C6H4LiNO3 [#15] was studied in r2SCAN+rVV10, where its average atomic basin volume of lithium from Bader analysis equals 3.1 Å3, its average atomic basin volume of carbon from Bader analysis equals 10.0 Å3, its average atomic basin volume of oxygen from Bader analysis equals 17.0 Å3, its average atomic basin volume of nitrogen from Bader analysis equals 9.0 Å3 and its average atomic basin volume of hydrogen from Bader analysis equals 5.7 Å3.
Within r2SCAN, ScCoGe [#62] is found to have an elastic stiffness C44 of 90.3 GPa, an elastic stiffness C55 of 83.6 GPa and an elastic stiffness C66 of 80.3 GPa.
Within r2SCAN, Ti4SnS8 [R-3m] is found to have a mean Bader charge on titanium atoms of 1.79 e, a mean Bader charge on tin atoms of 1.32 e and a mean Bader charge on sulfur atoms of -1.06 e.
Within r2SCAN, Na3Ti2VSe6 [C2/m] is found to have a Ti local moment of 0.60 μB and a V local moment of 2.30 μB.
Within r2SCAN, SrLaIn [#156] is found to have a plasma energy ħω_p of 0.94 eV, a r.m.s. Fermi speed of 2.64 ×10⁵ m/s, a product of electrical resistivity ρ and carrier mean free path λ of 168 ×10⁻¹⁶ Ω m², a lowest Drude plasma frequency of 0.67 eV, a max. plasma freq. of 1.05 eV and a product of bulk resistivity and mean free path (ρ_0λ) along the optimal axis of 143 ×10⁻¹⁶ Ω m².
Nb4W3 [R-3m] was studied in r2SCAN, where its Nb–Nb nearest-neighbor distance equals 2.76 Å, its nearest-neighbour Nb–W distance equals 2.78 Å and its W–W nearest-neighbor distance equals 2.79 Å.
Within r2SCAN, Fr2RaAm2O7 [#139] is found to have a convex hull distance ΔE_hull of 0.0 meV/atom, a ρ_calc of 9.06 g cm⁻³ and a formation energy per atom including spin-orbit coupling of -2.581 eV/atom.
Within r2SCAN+rVV10, C10H9Cl4N3Pt [#11] is found to have an electron occupation of the 1s subshell per hydrogen atom of 0.6, a normalized first moment of the occupied H 1s projected density of states about the VBM of -6.27 eV, an electron occupation of the 3p subshell per chlorine atom of 5.4 and a normalized first moment of the occupied Cl 3p projected density of states about the VBM of -2.26 eV.
Within r2SCAN, Sr2Cu3AuGa4 [#115] is found to have an interband contribution to ε_2 at 0.5 eV of 91, an interband contribution to ε_2 at 0.75 eV of 43, an interband contribution to ε_2 at 1 eV of 32, an interband contribution to ε_2 at 1.25 eV of 24, an interband contribution to ε_2 at 1.5 eV of 22 and an interband contribution to ε_2 at 2 eV of 12.
Within r2SCAN+rVV10, La4GeAsS2 [#10] is found to have an elastic stiffness C44 of 59.4 GPa, an elastic stiffness C55 of 58.0 GPa, an elastic stiffness C66 of 44.9 GPa, an elastic stiffness C15 of -22.7 GPa, an elastic stiffness C25 of 19.6 GPa and an elastic stiffness C35 of -0.1 GPa.
Within r2SCAN, Ca4Pd2Ag5 [P2/m] is found to have a ratio of absorption cross-section to particle volume for a small sphere suspended in water at wavelengths of 400 to 700 nm of 31 μm²/μm³ and a ratio of absorption cross-section to particle volume for a small sphere suspended in water at wavelengths of 700 to 1350 nm of 7.8 μm²/μm³.
Ca3Ge [#63] was studied in r2SCAN, where its elastic stiffness C44 equals 14.5 GPa, its elastic stiffness C55 equals 25.9 GPa and its elastic stiffness C66 equals 21.6 GPa.
Within r2SCAN, CuScZrSe4 [#74] is found to have a 450 nm reflectance of 33 %, a 550 nm reflectance of 45 %, a 633 nm reflectance of 41 % and a 650 nm reflectance of 42 %.
MnTaTe2 [#64] was studied in r2SCAN+rVV10, where its Mn 3d partial density of states at the Fermi level per eV per Mn atom equals 0.31, its Ta 5d partial density of states at the Fermi level per eV per Ta atom equals 0.59, its Te 5s partial density of states at the Fermi level per eV per Te atom equals 0.005 and its Te 5p partial density of states at the Fermi level per eV per Te atom equals 0.13.
Within r2SCAN, Ca2Mg3Pt2Sn [#8] (remark: metallic, and in good metals electrons carry most of the heat) is found to have a K/G of 2.28, a longitudinal sound velocity v_L of 3.92 km s⁻¹, a transverse elastic wave velocity v_t of 2.06 km s⁻¹, a Debye-averaged speed of sound of 2.31 km s⁻¹, a Debye temperature θ_D of 243 K and a κ_L,min of 0.56 W/(m·K).
PtAgBi2 [P-3m1] was studied in r2SCAN+rVV10, where its DOS at the Fermi level (SOC included) equals 0.39 per eV per atom.
Y2Ni2Zn [C2/c] was studied in r2SCAN, where its interband contribution to ε_2 at 0.5 eV equals 78, its interband contribution to ε_2 at 0.75 eV equals 58, its interband contribution to ε_2 at 1 eV equals 40, its interband contribution to ε_2 at 1.25 eV equals 32, its interband contribution to ε_2 at 1.5 eV equals 25 and its interband contribution to ε_2 at 2 eV equals 19.
LaPtIn2 [#63] was studied in r2SCAN, where its DOS at the Fermi level (SOC included) equals 0.54 per eV per atom.
Lu2Cu2O2SeS [#99] was studied in r2SCAN, where its main component V_zz of the EFG tensor at Cu equals 1.55 ×10²¹ V/m², its η of the EFG at Cu equals 0.31, its abs(C_Q) for Cu equals 8.23 MHz, its max. NQR freq. (Cu) equals 4.18 MHz, its main component V_zz of the EFG tensor at O equals 1.08 ×10²¹ V/m² and its η of the EFG at O equals 0.28.
Ba3AgGa4 [#59] was studied in r2SCAN, where its real relative permittivity (n² − k²) at 633 nm equals 0.10 and its Im(ε) at 633 nm equals 18.
Sc2Mg2Ag [#139] was studied in r2SCAN, where its rigidity modulus equals 31.5 GPa, its Young's modulus E equals 79.7 GPa, its ν equals 0.27, its ρ_calc equals 3.73 g cm⁻³, its bulk modulus under hydrostatic loading equals 56.7 GPa and its universal anisotropy factor A_U equals 2.2.
Within r2SCAN, LaMg3Ag2 [#191] is found to have a ρλ along the worst axis of 33.9 ×10⁻¹⁶ Ω m².
CaLaAl2Si2 [#164] was studied in r2SCAN, where its plasma energy ħω_p equals 3.45 eV, its r.m.s. Fermi speed equals 4.94 ×10⁵ m/s, its product of electrical resistivity ρ and carrier mean free path λ equals 22.1 ×10⁻¹⁶ Ω m², its lowest Drude plasma frequency equals 3.11 eV, its max. plasma freq. equals 3.61 eV and its product of bulk resistivity and mean free path (ρ_0λ) along the optimal axis equals 19.9 ×10⁻¹⁶ Ω m².
Cs2TlScI6 [R-3] was studied in r2SCAN+rVV10, where its calculated smallest valence-to-conduction band separation at the same k-point equals 2.63 eV and its calculated E_g^SOC equals 2.41 eV.